Compound  Case  Theory  Remark  Result
an extra Rh atom in amorphous Ru70Ta30  relaxed from the largest voids, mean over sites  DFT-r2SCAN  not checked against measurements; a learned potential made the glass; other atoms move most in some hops  saddle-point energy of the lowest-barrier hop relative to bulk Rh 1.53 eV
an extra Mo atom in amorphous Ni55W45  relaxed from the largest voids, mean over sites  PBEsol on r²SCAN geometries  not checked against measurements; a learned potential made the glass; other atoms move most in some hops  saddle-point energy of the lowest-barrier hop relative to bulk Mo 2.90 eV
an extra Ru atom in amorphous Ni50Zr50  relaxed from the largest voids, mean over sites  RPBE on r²SCAN geometries  not checked against measurements; a learned potential made the glass; other atoms move most in some hops; some hops don't start from their lowest state  saddle-point energy of the lowest-barrier hop relative to bulk Ru 0.44 eV
interstitial Ru in amorphous Cu50Zr50  relaxed from the largest voids, site-averaged  DFT-r2SCAN  not checked against measurements; a learned potential made the glass; some hops end in hardly any well  saddle-point energy of the lowest-barrier hop relative to bulk Ru 0.06 eV